First-principles data

Ag at the Σ13 (510)[001] symmetric tilt grain boundary in fcc Cu, 0.98 nm² per solute atom by r²SCAN (remark: not checked against measurements) -> FS segregation energy with the solute in its most stable site on either fracture surface, substitutional site in bulk Cu as zero (negative = bound) -0.86 eV